Relaxed structures from a DFT study of Ge on B's site at the As core of the 90° Shockley partial in BAs (F-43m)

They can include metastable forms and reference structures, such as a clean host or a free molecule. Learned potentials proposed many of the starting structures, and made any amorphous part.

The defect in the dipole's cell (As288B287Ge, charge -2, net moment 1 μB), relaxed in r2SCAN:
576
Lattice="16.5858 -16.6472 0.0114 18.557 16.6472 -0.0169 0 0 13.5337" pbc="T T T"
As 17.343 -14.205 0.035
B 19.25 -13.492 0.031
As 13.296 -11.447 0.023
As 19.159 -11.421 0.021
B 15.246 -10.737 0.024
B 21.073 -10.699 0.014
As 9.282 -8.685 0.017
As 15.208 -8.656 0.018
As 21.043 -8.646 0.01
B 11.256 -7.967 0.004
B 17.164 -7.963 0.017
As 17.181 -5.888 0.016
As 22.985 -5.915 0.001
B 24.927 -5.263 0.012
B 7.255 -5.167 0.014
B 13.262 -5.176 0.012
B 19.141 -5.199 0.013
As 24.955 -3.221 0.011
As 30.648 -3.216 0.01
As 7.19 -3.075 0.007
As 13.338 -3.089 0.014
As 19.222 -3.127 0.015
B 26.895 -2.619 0.046
B 3.219 -2.427 0.032
B 15.35 -2.417 0.015
B 21.187 -2.441 0.006
As 21.365 -0.368 0.007
As 32.365 -0.377 0.023
As 15.561 -0.342 0.029
B 17.542 0.347 0.017
B 30.415 0.28 0.034
As 17.769 2.421 0.02
As 30.04 2.357 0.042
As 6.493 2.492 0.01
As 12.057 2.555 0.026
B 25.814 2.983 0.034
B 19.75 3.117 0.025
B 31.967 3.122 0.027
B 13.992 3.179 0.012
As 25.849 5.115 -0.004
As 14.071 5.228 0.007
As 19.877 5.192 0.012
B 27.843 5.835 0.004
B 16.014 5.906 0.008
B 21.863 5.876 0.013
As 16.049 7.966 0.007
As 21.898 7.964 0.009
B 12.193 8.639 0
B 17.991 8.663 0.006
B 23.865 8.67 0.018
As 12.186 10.676 0.005
As 17.976 10.733 0.006
As 23.854 10.761 0.009
B 14.108 11.38 -0.002
B 19.914 11.434 0.007
As 19.842 13.51 0.011
B 15.95 14.179 0.007
As 3.006 -0.335 0.08
B 1.017 0.355 0.056
B 6.745 0.396 0.083
As 27.099 -0.625 0.193
B 11.597 0.572 0.301
B 9.947 0.568 0.997
As 9.324 2.545 1.528
As 10.302 -3.006 1.594
As 29.428 -0.531 1.641
B 7.364 5.973 1.644
As 14.431 -14.22 1.727
B 16.35 -13.5 1.726
As 16.245 -11.428 1.715
As 22.043 -11.393 1.696
B 12.261 -10.788 1.711
B 18.178 -10.728 1.712
As 12.238 -8.676 1.702
As 18.141 -8.657 1.707
As 23.932 -8.644 1.678
B 8.289 -7.967 1.708
B 14.213 -7.97 1.71
B 20.081 -7.958 1.703
B 25.874 -7.997 1.692
As 25.872 -5.97 1.697
As 14.229 -5.876 1.71
As 20.097 -5.894 1.703
As 8.29 -5.84 1.698
B 27.808 -5.33 1.719
B 16.211 -5.194 1.71
B 22.045 -5.213 1.696
B 10.279 -5.125 1.652
As 27.81 -3.312 1.737
As 4.245 -3.099 1.726
As 16.29 -3.115 1.714
As 22.112 -3.146 1.698
B 29.7 -2.56 1.701
B 24.066 -2.489 1.702
B 6.201 -2.362 1.735
B 12.382 -2.354 1.687
B 18.277 -2.427 1.709
As 18.453 -0.352 1.717
As 24.197 -0.405 1.68
B 20.438 0.334 1.702
B 33.256 0.341 1.715
B 14.683 0.363 1.732
As 26.732 2.286 1.745
As 14.886 2.44 1.707
As 20.72 2.404 1.703
As 3.648 2.457 1.715
B 28.883 2.965 1.705
B 16.845 3.127 1.71
B 22.762 3.075 1.699
B 5.522 3.199 1.693
B 11.173 3.31 1.686
As 28.833 5.104 1.697
As 16.956 5.199 1.701
As 22.848 5.162 1.698
As 11.201 5.314 1.691
B 24.854 5.825 1.701
B 13.139 5.938 1.694
B 18.919 5.894 1.702
As 13.158 7.973 1.695
As 18.96 7.969 1.7
As 24.875 7.95 1.696
B 15.088 8.66 1.697
B 20.919 8.665 1.7
As 15.072 10.715 1.698
As 20.908 10.748 1.7
B 16.995 11.422 1.698
B 22.861 11.462 1.701
As 16.924 13.489 1.699
B 18.836 14.2 1.701
As 18.634 16.292 1.714
As 12.721 -0.283 1.772
B 26.18 0.259 1.763
B 3.975 0.378 1.782
As 6.04 -0.263 1.876
As 9.841 -0.236 3.031
B 9.402 -2.298 3.294
B 8.349 3.282 3.251
As 8.33 5.304 3.314
As 17.345 -14.204 3.416
B 19.251 -13.489 3.415
As 13.29 -11.454 3.401
As 19.157 -11.423 3.403
B 15.242 -10.743 3.403
B 21.075 -10.715 3.395
As 9.279 -8.689 3.396
As 15.206 -8.661 3.4
As 21.041 -8.659 3.392
B 11.249 -7.957 3.388
B 17.163 -7.967 3.398
B 22.971 -7.973 3.377
As 17.182 -5.891 3.398
As 22.975 -5.931 3.386
As 11.256 -5.837 3.372
B 24.914 -5.299 3.384
B 13.25 -5.161 3.402
B 19.142 -5.2 3.395
B 7.308 -5.111 3.4
As 24.935 -3.272 3.388
As 30.638 -3.2 3.407
As 13.305 -3.065 3.412
As 19.224 -3.128 3.395
As 7.298 -2.973 3.397
B 26.852 -2.613 3.418
B 3.199 -2.429 3.409
B 15.333 -2.409 3.41
B 21.188 -2.443 3.392
As 21.358 -0.368 3.393
As 32.314 -0.377 3.386
As 2.977 -0.338 3.428
As 15.535 -0.335 3.45
B 17.534 0.35 3.423
B 23.327 0.279 3.396
B 30.32 0.29 3.364
B 1.001 0.355 3.413
B 11.782 0.397 3.446
As 23.705 2.345 3.412
As 17.78 2.423 3.399
As 29.99 2.363 3.382
As 12.018 2.484 3.374
As 6.471 2.56 3.399
B 25.803 2.993 3.432
B 13.965 3.143 3.393
B 19.772 3.117 3.393
B 31.94 3.114 3.387
As 25.84 5.114 3.41
As 14.058 5.208 3.386
As 19.885 5.195 3.39
B 27.838 5.831 3.39
B 16.006 5.894 3.391
B 21.872 5.88 3.388
B 10.249 5.973 3.375
As 10.251 7.996 3.382
As 16.043 7.959 3.389
As 21.909 7.971 3.387
B 12.196 8.637 3.389
B 17.985 8.659 3.39
B 23.887 8.672 3.385
As 12.189 10.667 3.395
As 17.97 10.73 3.39
As 23.885 10.785 3.384
B 14.102 11.39 3.394
B 19.907 11.43 3.39
As 19.831 13.505 3.391
B 15.942 14.184 3.389
As 26.661 -0.601 3.537
B 6.928 0.565 3.7
B 8.57 0.561 4.407
As 9.187 2.526 4.93
As 10.289 -3.007 5.044
As 24.285 -0.525 5.022
B 7.371 5.96 5.031
As 14.41 -14.224 5.1
B 16.338 -13.508 5.103
As 16.238 -11.434 5.097
As 22.04 -11.385 5.094
B 12.283 -10.755 5.09
B 18.173 -10.733 5.095
As 12.253 -8.659 5.081
As 18.136 -8.662 5.091
As 23.936 -8.648 5.064
B 8.287 -7.971 5.088
B 14.221 -7.961 5.089
B 20.075 -7.967 5.085
B 25.873 -7.983 5.081
As 25.869 -5.954 5.085
As 14.237 -5.874 5.087
As 20.089 -5.905 5.086
As 8.289 -5.847 5.086
B 27.81 -5.312 5.09
B 16.218 -5.194 5.089
B 22.031 -5.231 5.079
B 10.273 -5.127 5.068
As 27.796 -3.285 5.095
As 22.095 -3.176 5.081
As 4.225 -3.118 5.089
As 16.302 -3.118 5.091
B 24.034 -2.547 5.074
B 29.658 -2.502 5.088
B 6.159 -2.367 5.086
B 18.288 -2.427 5.089
B 12.333 -2.348 5.125
As 18.479 -0.352 5.097
As 29.487 -0.408 5.082
B 20.455 0.339 5.085
B 27.51 0.279 5.135
B 33.234 0.339 5.093
B 3.854 0.373 5.13
As 26.978 2.325 5.072
As 14.87 2.439 5.093
As 20.714 2.411 5.084
As 3.644 2.463 5.096
B 16.84 3.122 5.085
B 22.736 3.091 5.081
B 28.957 3.072 5.082
B 5.525 3.218 5.096
B 11.123 3.181 5.061
As 11.173 5.24 5.063
As 16.954 5.197 5.083
As 22.841 5.174 5.081
As 28.881 5.161 5.077
B 13.119 5.901 5.077
B 18.919 5.89 5.08
B 24.841 5.853 5.081
As 13.147 7.948 5.077
As 18.959 7.966 5.08
As 24.869 7.962 5.077
B 15.082 8.645 5.08
B 20.918 8.659 5.078
As 15.07 10.703 5.08
As 20.903 10.741 5.078
B 16.991 11.422 5.081
B 22.854 11.448 5.074
As 16.923 13.495 5.082
B 18.839 14.202 5.085
As 18.64 16.294 5.092
As 5.803 -0.284 5.178
As 12.486 -0.258 5.247
B 14.562 0.37 5.152
As 8.676 -0.264 6.409
B 9.135 -2.327 6.668
B 23.387 0.28 6.735
As 23.716 2.345 6.744
B 25.814 3 6.704
B 8.346 3.262 6.664
As 8.322 5.289 6.718
As 17.34 -14.206 6.799
B 19.248 -13.493 6.797
As 13.292 -11.449 6.785
As 19.157 -11.423 6.788
B 15.243 -10.739 6.789
B 21.071 -10.701 6.781
As 9.282 -8.684 6.781
As 15.207 -8.657 6.784
As 21.04 -8.65 6.777
B 11.257 -7.966 6.77
B 17.164 -7.964 6.783
B 22.972 -7.966 6.759
As 11.271 -5.857 6.753
As 17.181 -5.888 6.783
As 22.98 -5.923 6.768
B 24.918 -5.278 6.779
B 7.256 -5.168 6.776
B 13.263 -5.176 6.778
B 19.143 -5.199 6.78
As 24.949 -3.242 6.774
As 30.634 -3.2 6.774
As 7.191 -3.075 6.773
As 13.338 -3.089 6.78
As 19.225 -3.126 6.782
B 26.879 -2.633 6.789
B 3.218 -2.427 6.797
B 15.351 -2.417 6.781
B 21.193 -2.444 6.774
As 21.386 -0.371 6.762
As 32.324 -0.376 6.794
As 3.003 -0.335 6.843
As 15.562 -0.342 6.794
B 17.544 0.347 6.78
B 30.35 0.285 6.801
B 1.011 0.355 6.816
B 6.746 0.396 6.849
As 17.77 2.421 6.775
As 30.02 2.361 6.771
As 6.494 2.492 6.777
As 12.056 2.556 6.793
B 19.752 3.116 6.766
B 31.953 3.12 6.776
B 13.992 3.179 6.777
As 25.847 5.123 6.753
As 14.071 5.229 6.774
As 19.877 5.192 6.773
B 27.842 5.837 6.764
B 16.014 5.907 6.773
B 21.864 5.876 6.771
B 10.247 5.954 6.751
As 10.249 7.985 6.756
As 16.049 7.967 6.772
As 21.899 7.964 6.771
B 12.194 8.634 6.765
B 17.99 8.664 6.771
B 23.866 8.668 6.762
As 12.186 10.667 6.768
As 17.975 10.734 6.772
As 23.855 10.76 6.766
B 14.1 11.389 6.764
B 19.913 11.435 6.772
As 19.841 13.51 6.776
B 15.939 14.184 6.772
As 27.003 -0.629 6.859
B 11.597 0.572 7.068
B 9.947 0.568 7.763
As 26.858 2.214 8.29
As 9.324 2.545 8.296
As 23.932 -8.642 8.446
B 10.282 -5.122 8.418
As 10.303 -3.004 8.359
B 28.936 2.969 8.448
B 22.713 3.075 8.431
B 24.84 5.868 8.439
B 7.363 5.974 8.412
As 24.867 7.98 8.448
As 14.423 -14.22 8.485
B 16.345 -13.501 8.488
As 16.244 -11.429 8.48
As 22.043 -11.392 8.463
B 12.265 -10.785 8.477
B 18.178 -10.728 8.478
As 12.241 -8.672 8.468
As 18.141 -8.656 8.474
B 8.292 -7.958 8.47
B 14.215 -7.969 8.476
B 20.082 -7.957 8.47
B 25.872 -7.994 8.462
As 25.871 -5.965 8.468
As 14.23 -5.874 8.477
As 20.099 -5.893 8.471
As 8.291 -5.834 8.463
B 27.81 -5.338 8.477
B 16.212 -5.194 8.476
B 22.048 -5.212 8.463
As 27.812 -3.325 8.478
As 4.245 -3.1 8.489
As 16.291 -3.115 8.48
As 22.118 -3.145 8.468
B 29.695 -2.558 8.478
B 24.077 -2.487 8.467
B 6.201 -2.363 8.5
B 12.384 -2.353 8.453
B 18.278 -2.429 8.475
As 29.419 -0.527 8.5
As 18.456 -0.354 8.477
As 24.223 -0.407 8.466
As 12.721 -0.282 8.537
B 26.195 0.231 8.468
B 20.446 0.327 8.464
B 33.255 0.341 8.473
B 3.975 0.378 8.545
B 14.684 0.364 8.497
As 14.888 2.44 8.471
As 20.688 2.403 8.451
As 3.647 2.457 8.481
B 16.848 3.127 8.471
B 5.521 3.199 8.46
B 11.173 3.31 8.453
As 28.837 5.111 8.458
As 16.956 5.199 8.466
As 22.84 5.168 8.464
As 11.201 5.314 8.459
B 13.139 5.938 8.462
B 18.919 5.893 8.465
As 13.158 7.974 8.462
As 18.96 7.969 8.464
B 15.088 8.661 8.462
B 20.919 8.666 8.463
As 15.071 10.717 8.462
As 20.908 10.749 8.465
B 16.994 11.423 8.463
B 22.862 11.46 8.463
As 16.922 13.49 8.462
B 18.834 14.201 8.465
As 18.633 16.293 8.472
As 6.039 -0.263 8.641
As 9.842 -0.235 9.798
B 8.349 3.283 10.018
B 22.977 -7.961 10.144
As 11.262 -5.827 10.139
B 9.403 -2.297 10.061
As 27.102 -0.583 10.094
B 30.394 0.277 10.142
As 12.02 2.484 10.141
As 8.331 5.305 10.081
B 10.25 5.975 10.143
As 17.342 -14.203 10.181
B 19.249 -13.487 10.18
As 13.293 -11.453 10.169
As 19.158 -11.42 10.17
B 15.244 -10.742 10.17
B 21.077 -10.711 10.162
As 9.297 -8.657 10.164
As 15.208 -8.661 10.167
As 21.045 -8.652 10.16
B 17.163 -7.967 10.165
B 11.263 -7.941 10.155
As 17.181 -5.893 10.165
As 22.987 -5.914 10.155
B 24.929 -5.262 10.154
B 13.254 -5.156 10.169
B 19.14 -5.203 10.163
B 7.308 -5.109 10.167
As 24.961 -3.218 10.165
As 30.646 -3.207 10.173
As 13.307 -3.062 10.178
As 19.22 -3.135 10.164
As 7.297 -2.971 10.163
B 26.895 -2.596 10.166
B 21.18 -2.457 10.162
B 3.2 -2.431 10.174
B 15.334 -2.408 10.176
As 21.341 -0.395 10.163
As 32.358 -0.374 10.165
As 2.978 -0.338 10.191
As 15.536 -0.334 10.214
B 23.302 0.219 10.189
B 17.536 0.349 10.187
B 1.005 0.356 10.174
B 11.783 0.397 10.212
As 23.461 2.27 10.176
As 30.011 2.348 10.153
As 17.774 2.423 10.165
As 6.471 2.561 10.166
Ge 25.779 2.942 10.228
B 13.968 3.143 10.16
B 19.763 3.117 10.159
B 31.949 3.116 10.153
As 14.059 5.209 10.154
As 19.88 5.195 10.156
As 25.846 5.323 10.178
B 16.007 5.894 10.157
B 21.866 5.884 10.154
B 27.876 5.873 10.159
As 10.252 7.999 10.15
As 16.044 7.959 10.154
As 21.907 7.975 10.153
B 12.197 8.641 10.157
B 17.986 8.658 10.156
B 23.883 8.68 10.153
As 12.191 10.673 10.161
As 17.971 10.729 10.155
As 23.883 10.791 10.151
B 14.108 11.386 10.161
B 19.908 11.43 10.155
As 19.831 13.505 10.156
B 15.951 14.183 10.157
B 6.928 0.565 10.467
B 8.57 0.561 11.174
As 9.187 2.526 11.696
As 12.256 -8.656 11.85
As 23.939 -8.642 11.831
B 25.875 -7.974 11.847
B 22.036 -5.22 11.847
B 10.275 -5.124 11.837
As 10.29 -3.004 11.811
As 24.335 -0.469 11.844
B 11.124 3.181 11.828
As 11.174 5.24 11.829
As 22.83 5.18 11.849
B 13.119 5.902 11.844
B 7.372 5.963 11.797
As 13.147 7.951 11.845
As 18.959 7.965 11.848
B 15.084 8.642 11.846
B 20.918 8.659 11.848
As 15.074 10.698 11.846
As 20.903 10.741 11.846
B 16.995 11.418 11.848
B 22.854 11.447 11.845
As 16.929 13.49 11.849
As 14.416 -14.225 11.873
B 16.341 -13.505 11.872
As 16.241 -11.432 11.865
As 22.041 -11.383 11.861
B 12.29 -10.753 11.859
B 18.176 -10.731 11.862
As 18.138 -8.66 11.858
B 8.29 -7.962 11.861
B 14.224 -7.96 11.857
B 20.077 -7.963 11.852
As 14.238 -5.873 11.854
As 20.093 -5.901 11.853
As 25.875 -5.941 11.852
As 8.29 -5.84 11.856
B 27.815 -5.298 11.86
B 16.217 -5.194 11.856
As 27.81 -3.267 11.867
As 22.109 -3.165 11.852
As 4.225 -3.118 11.857
As 16.3 -3.118 11.858
B 24.044 -2.497 11.852
B 29.687 -2.514 11.862
B 6.159 -2.367 11.854
B 18.284 -2.429 11.856
B 12.334 -2.347 11.892
As 18.471 -0.354 11.865
As 29.569 -0.422 11.863
As 5.802 -0.284 11.945
B 27.568 0.205 11.927
B 20.442 0.332 11.856
B 33.273 0.339 11.863
B 3.852 0.374 11.897
B 14.564 0.37 11.919
As 14.872 2.439 11.861
As 20.676 2.409 11.87
As 3.643 2.464 11.862
B 16.843 3.122 11.856
B 22.681 3.093 11.882
B 29.023 3.07 11.878
B 5.525 3.219 11.862
As 16.954 5.197 11.851
As 28.889 5.163 11.854
B 18.918 5.89 11.85
B 24.826 5.895 11.88
As 24.86 7.992 11.863
B 18.844 14.201 11.852
As 18.661 16.296 11.862
As 12.488 -0.258 12.013
As 27.126 2.23 12.053
As 8.675 -0.264 13.176
B 9.135 -2.327 13.436
B 8.346 3.262 13.43
B 22.976 -7.96 13.526
As 11.27 -5.857 13.521
B 23.343 0.273 13.493
As 23.704 2.338 13.522
As 8.322 5.29 13.484
B 10.248 5.954 13.517
As 10.251 7.986 13.521
